First-principles data

Task: estimate the r²SCAN+rVV10 result for the reaction Ga-O + H2S → Ga-SH + H-O of one molecule with one Ga-O bond in amorphous-phase Ga₂O₃ (product structure, from one representative bond of length 1.88 Å between the attacked Ga (bound to 4 O) and the departing O (bound to 3 Ga, at 123° and 136° to the bond)) (remark: a learned potential made the glass; other bonds change too; the molecule falls apart with no barrier).
Answer: d(Ga–O) between the attacked and leaving atoms 3.62 angstrom, distance from the molecule-derived S to the attacked Ga site 2.32 angstrom, interatomic distance between the reacting molecule's S and the migrating H 3.12 angstrom and distance between the leaving O and the transferred H 0.98 angstrom

Q: What does r²SCAN+rVV10 give for the reaction Ga-O + NH3 → Ga-NH2 + H-O of one molecule with one Ga-O bond in amorphous-phase InGaZnO₄ (in the product, for one typical 1.84 Å Ga–O bond, with the attacked Ga bonded to 4 O and the leaving O to 2 Ga and 1 Zn at 111° and 113° to the bond) (remark: a learned potential made the glass; other bonds change too; the attacked bond doesn't fully break)?
A: The d(Ga–O) between the attacked and leaving atoms is 2.01 angstrom, the distance from the molecule-derived N to the attacked Ga site is 1.96 angstrom, the interatomic distance between the reacting molecule's N and the migrating H is 2.60 angstrom and the distance between the leaving O and the transferred H is 0.97 angstrom.